tetragonal BiNiPd6 [No. 123] | DFT (PBEsol) | local orbital moment on the most magnetic species: 0.091 μ_B | Poisson's ratio (Hill): 0.389 | polycrystalline longitudinal sound velocity: 4.292 km/s | isotropic aggregate V_S: 1.827 km/s | Debye temperature Θ_D from the average sound velocity: 248.2 K